[MACE-MPA-0 (machine-learned potential)] rhombohedral Al3In2N2As3 (R3m, rhombohedral): mean atomic volume = 20 Å³ per atom
[WC] tetragonal ordered InP0.8As0.2 (I-4m2, tetragonal): mean atomic volume = 26 Å³ per atom